Computed values

Q: What does PBEsol ΔSCF on r2SCAN+rVV10 geometries give for a surface Ni atom (bonded to 4 Si, and to Cl of the adsorbate; 0.1 Å above the adsorbate-free surface's top heavy atom) beside intact adsorbed SiCl2 on pristine (010) facet of Pnma NiSi (smallest lattice constant b) (θ = 0.89 nm⁻²) (remark: its lab check passed, but had no case like this; the thin slab distorts; the surface is metastable, as it has a lower form; at best metastable, as a reacted form is lower)?
A: The Ni 2p3/2 BE shift from the substrate signal is -0.87 eV.